Simulation summary

formula & symmetry & functional & result \\
\hline
MgCd4SSe4 & Imm2 & PET-OMAD-S (machine-learned potential) & GH 15.07 GPa; E_Hill 41.18 GPa; polycrystalline Poisson's ratio ν (Hill average) 0.367; longitudinal sound speed in the polycrystalline material 3.761 km/s; S-wave velocity of the polycrystalline material 1.726 km/s; Debye temperature from elastic wave velocities 193.0 K \\
BaSrPt2O6 & Amm2 & MACE-MPA-0 (machine-learned potential) & GH 51.19 GPa; E_Hill 134.8 GPa; polycrystalline Poisson's ratio ν (Hill average) 0.317; longitudinal sound speed in the polycrystalline material 4.689 km/s; S-wave velocity of the polycrystalline material 2.427 km/s; Debye temperature from elastic wave velocities 339.0 K \\
TlAgNa2Br3Cl3 & P1 & PBEsol & GH 5.25 GPa; E_Hill 14.76 GPa; maximum zone-centre vibrational frequency of the computational cell 198.4 cm⁻¹; mixing energy relative to Na2AgTlCl6 and Na2AgTlBr6 in the R3 structure 4.593 meV atom⁻¹; polycrystalline Poisson's ratio ν (Hill average) 0.406; longitudinal sound speed in the polycrystalline material 2.760 km/s \\
In2AlLaO6 & R-3 & SevenNet-0 (machine-learned potential) & GH 54.15 GPa; E_Hill 141.7 GPa; elastic modulus C11 232.5 GPa; elastic modulus C12 98.59 GPa; elastic modulus C13 65.60 GPa; elastic modulus C33 194.3 GPa \\
Sn2PdCo & P-3m1 & PET-OMat-S (machine-learned potential) & GH 42.21 GPa; E_Hill 112.2 GPa; elastic modulus C11 144.5 GPa; elastic modulus C12 98.77 GPa; elastic modulus C13 78.08 GPa; elastic modulus C33 183.7 GPa \\
Ir2RuW & Ama2 & PBEsol & GH 229.4 GPa; E_Hill 571.9 GPa; polycrystalline Poisson's ratio ν (Hill average) 0.246; longitudinal sound speed in the polycrystalline material 5.886 km/s; S-wave velocity of the polycrystalline material 3.414 km/s; Debye temperature from elastic wave velocities 466.7 K \\
Li2SrCaSb2 & P-3m1 & PBEsol & GH 30.68 GPa; E_Hill 72.39 GPa; elastic modulus C11 88.25 GPa; elastic modulus C12 16.56 GPa; elastic modulus C13 20.24 GPa \\
AlIn4As4Sb & R3m & PET-OMat-S (machine-learned potential) & GH 23.77 GPa; E_Hill 60.99 GPa; elastic modulus C11 80.85 GPa; elastic modulus C12 29.98 GPa; elastic modulus C13 26.68 GPa; elastic modulus C33 93.08 GPa \\